Compound & Symmetry & Functional & Bulk modulus [GPa] \\
\hline
La5AgSn3 & P63/mcm & r2SCAN meta-GGA & 53 \\